[RPBE at r2SCAN's lattice] elemental silicon (Si), Bi_Si-Cl_i, charge 0, C1 but nearly Cs symmetry, local vibrational mode: the only one, mostly of atoms other than the defect's Cl (remark: may depend on the cell's size and k-points): harmonic frequency = 526 cm⁻¹
[r2SCAN+rVV10] amorphous SiO2 surface with 4.1 OH groups per nm², band of the Si-O stretch of OH bonded to Si (mixed with the motion of the slab's own bonds; one mode per cell) at the reacting site before the step O-H* + O-SiCl3* → (O)2SiCl2* + HCl (earlier: SiCl4 binds at O-H and loses Cl as HCl), 1.5 nm² cell (remark: such values missed their lab check in r2SCAN+rVV10; one small patch, and a learned potential made the glass): harmonic vibrational frequency = 936 cm⁻¹, vibrational wavenumber in the harmonic approximation with hydrogen exchanged for deuterium = 927 cm⁻¹